Simulation summary

the reaction Rh(C2H4)2(acac)* → Rh(CH3C(O)CHC(CH2)O)(C2H4)2* + H* on Rh(111) precovered with 10.2 Si per nm² (1.57 nm² cell, acac: acetylacetonate) was studied in harmonic transition-state theory on optB88-vdW//rev-vdW-DF2 (remark: the same calculation in rev-vdW-DF2 missed its lab check on clean surfaces' barriers; the surface itself rearranges; may be too fast, as any rise to the separated fragments isn't counted), where its log10 of the reaction probability per gas-surface collision at 300 °C equals 0.0.
the elementary step SiH2Cl2* → SiHCl2* + H* on the Si termination of Mo3Si(110) at 14.8 nm⁻² F precoverage (1.35 nm² of surface per periodic cell) was studied in harmonic transition-state theory on optB88-vdW//rev-vdW-DF2 (remark: the same calculation in rev-vdW-DF2 missed its lab check on clean surfaces' barriers; the layer has a lower arrangement that the search missed; the surface itself rearranges; counts from the reactant's rearranged layer; may include a further rebuilding of the surface), where its log10 of the reactive uptake coefficient at 300 °C, excluding site blocking by the layer equals -14.1.